Calculated properties

- orthorhombic Sb2Se3 (space group Pnma), interstitial W atom (W_i): DD-RSH-CAM minimum W–Se interatomic distance in charge state -3 2.57 Å, minimum W–Se interatomic distance in charge state -4 2.57 Å